DFT results

With r2SCAN+rVV10, we obtain for Ag4Zn3 (I4/mmm, no. 139) a density of 9.57 g/cm³, a formation energy ΔEcp relative to the most competing phases of 19 meV per atom, an atomisation energy per atom of 2.56 eV per atom and a N(EF) of 0.26 per eV per atom.
With DFT (LDA), we obtain for OZnZr3 (Cmcm, no. 63) a density of 7.35 g/cm³, a formation energy ΔEcp relative to the most competing phases of -5 meV per atom and a N(EF) of 0.75 per eV per atom.
With DFT (r2SCAN), we obtain for ordered CdSn0.5Ge0.5N2 (Pmn21, no. 31) a density of 6.86 g/cm³, a formation energy ΔEcp relative to the most competing phases of 94 meV per atom and an atomisation energy per atom of 3.52 eV per atom.
Calculations on Fe15P64V (C2, no. 5) with DFT (r2SCAN) yield a density of 4.18 g/cm³, a formation energy ΔEcp relative to the most competing phases of 41 meV per atom and an atomisation energy per atom of 3.96 eV per atom.
With DFT (r2SCAN), we obtain for spinel ZnGa2O4 (Fd-3m) a density of 6.18 g/cm³, a formation energy ΔEcp relative to the most competing phases of -54 meV per atom and an atomisation energy per atom of 4.66 eV per atom. As measured, it has a density of 6.1544 g/cm³.
With DFT (r2SCAN), we obtain for B2Ru3Y (P6/mmm, no. 191) a density of 8.76 g/cm³, an atomisation energy per atom of 6.40 eV per atom and a N(EF) of 0.599 per eV per atom.
Calculations on F48GaRu8Sr7 (P1, no. 1) with DFT (r2SCAN) yield a density of 4.63 g/cm³, a formation energy ΔEcp relative to the most competing phases of 37 meV per atom, an atomisation energy per atom of 4.46 eV per atom and a N(EF) of 0.27 per eV per atom.
With r2SCAN+rVV10, we obtain for Co2ZnGe (Fm-3m) a density of 9.32 g/cm³, a formation energy ΔEcp relative to the most competing phases of 39 meV per atom, an atomisation energy per atom of 3.99 eV per atom and a N(EF) of 0.33 per eV per atom.
Calculations on AcZn (Pm-3m, no. 221) with DFT (r2SCAN) yield a density of 8.17 g/cm³, a formation energy ΔEcp relative to the most competing phases of -12 meV per atom, an atomisation energy per atom of 2.77 eV per atom and a N(EF) of 0.83 per eV per atom.
With r2SCAN+rVV10, we obtain for Bi2Br3Cs3I6 (P-3m1, no. 164) a density of 4.95 g/cm³, a formation energy ΔEcp relative to the most competing phases of 5 meV per atom and an atomisation energy per atom of 2.66 eV per atom.
With DFT (r2SCAN), we obtain for K3Zn2O4 (C2/c) a density of 3.57 g/cm³, a formation energy ΔEcp relative to the most competing phases of 53 meV per atom, an atomisation energy per atom of 3.29 eV per atom and a N(EF) of 0.55 per eV per atom.
With DFT (r2SCAN), we obtain for B2PbSe4 (P21/c, no. 14) a density of 5.56 g/cm³, a formation energy ΔEcp relative to the most competing phases of 79 meV per atom and an atomisation energy per atom of 3.88 eV per atom.
With DFT (r2SCAN), we obtain for AgLaS3Sr (C2/m, no. 12) a density of 4.73 g/cm³, a formation energy ΔEcp relative to the most competing phases of 41 meV per atom and an atomisation energy per atom of 4.79 eV per atom.
Calculations on B2Ca3Rh7 (R-3m, no. 166) with DFT (r2SCAN) yield a density of 7.67 g/cm³, a formation energy ΔEcp relative to the most competing phases of 36 meV per atom, an atomisation energy per atom of 5.26 eV per atom and a N(EF) of 0.62 per eV per atom.
With DFT (r2SCAN), we obtain for Cu4ScSn (F-43m, no. 216) a density of 7.97 g/cm³, a formation energy ΔEcp relative to the most competing phases of 97 meV per atom, an atomisation energy per atom of 4.01 eV per atom and a N(EF) of 0.64 per eV per atom.
With DFT (r2SCAN), we obtain for Hf6In2N (P-3m1, no. 164) a density of 12.43 g/cm³, a formation energy ΔEcp relative to the most competing phases of 37 meV per atom, an atomisation energy per atom of 5.89 eV per atom and a N(EF) of 0.62 per eV per atom.
Calculations on Au2NaSi (Pnma, no. 62) with DFT (r2SCAN) yield a density of 9.88 g/cm³, a formation energy ΔEcp relative to the most competing phases of 16 meV per atom, an atomisation energy per atom of 3.42 eV per atom and a N(EF) of 0.23 per eV per atom.
Calculations on rutile MnO2 with r2SCAN+U yield a density of 5.21 g/cm³ and a formation energy ΔEcp relative to the most competing phases of -71 meV per atom. When MnO2 (P42/mnm) is measured, the density is 4.9 g/cm³ (polianite).
With r2SCAN+U, we obtain for NaMn2O4 (P-1) a density of 3.99 g/cm³ and a formation energy ΔEcp relative to the most competing phases of 24 meV per atom.
Calculations on CSc2 (R-3m, no. 166) (nonmagnetic calculation) with DFT (r2SCAN) yield a density of 3.18 g/cm³, an atomisation energy per atom of 5.80 eV per atom and a N(EF) of 0.643 per eV per atom.
With DFT (r2SCAN), we obtain for FeGaMn4 (Cmmm, no. 65) a density of 7.00 g/cm³, a formation energy ΔEcp relative to the most competing phases of 36 meV per atom, an atomisation energy per atom of 3.48 eV per atom and a N(EF) of 0.73 per eV per atom.
With DFT (r2SCAN), we obtain for stannite-type CuGaSe4Zn2 a density of 5.41 g/cm³, a formation energy ΔEcp relative to the most competing phases of 4 meV per atom and an atomisation energy per atom of 3.18 eV per atom.
With DFT (r2SCAN), we obtain for Ag5AlMg2 (Pbam, no. 55) a density of 7.43 g/cm³, a formation energy ΔEcp relative to the most competing phases of 10 meV per atom, an atomisation energy per atom of 2.81 eV per atom and a N(EF) of 0.25 per eV per atom.
With r2SCAN+rVV10, we obtain for La3LiTe4 (I4/mmm, no. 139) a density of 5.89 g/cm³, a formation energy ΔEcp relative to the most competing phases of 14 meV per atom, an atomisation energy per atom of 4.76 eV per atom and a N(EF) of 0.46 per eV per atom.
With DFT (r2SCAN), we obtain for AlC2SnV4 (P-6m2, no. 187) a density of 6.16 g/cm³, a formation energy ΔEcp relative to the most competing phases of 54 meV per atom, an atomisation energy per atom of 5.53 eV per atom and a N(EF) of 0.52 per eV per atom.
Calculations on ordered Ta0.4Nb0.6 (Fmmm, no. 69) with MS2 yield a density of 12.01 g/cm³ and a N(EF) of 1.38 per eV per atom.
With DFT (r2SCAN), we obtain for Ni2Si2Th (I4/mmm, no. 139) a density of 8.54 g/cm³, a formation energy ΔEcp relative to the most competing phases of 14 meV per atom, an atomisation energy per atom of 5.77 eV per atom and a N(EF) of 0.50 per eV per atom. As measured, it has a density of 8.49 g/cm³ (ThCr2Si2 type, X-ray density, X-ray diffraction).
With DFT (r2SCAN), we obtain for Al4Ge2W3 (C2, no. 5) a density of 9.90 g/cm³, a formation energy ΔEcp relative to the most competing phases of 39 meV per atom, an atomisation energy per atom of 5.20 eV per atom and a N(EF) of 0.28 per eV per atom.
With DFT (r2SCAN), we obtain for CuPdSe4 (P2/c, no. 13) a density of 6.55 g/cm³, a formation energy ΔEcp relative to the most competing phases of 50 meV per atom, an atomisation energy per atom of 3.20 eV per atom and a N(EF) of 0.66 per eV per atom.
Calculations on Ni25Si9 (P-3) with DFT (r2SCAN) yield a density of 7.90 g/cm³, a formation energy ΔEcp relative to the most competing phases of 12 meV per atom, an atomisation energy per atom of 5.10 eV per atom and a N(EF) of 0.56 per eV per atom.
With r2SCAN+rVV10, we obtain for As2Be3 (P42/nmc, no. 137) (nonmagnetic calculation) a density of 3.98 g/cm³ and an atomisation energy per atom of 3.73 eV per atom.
Calculations on In2Rh2Th (Cmc21, no. 36) with DFT (r2SCAN) yield a density of 10.46 g/cm³, a formation energy ΔEcp relative to the most competing phases of 5 meV per atom, an atomisation energy per atom of 5.05 eV per atom and a N(EF) of 0.41 per eV per atom.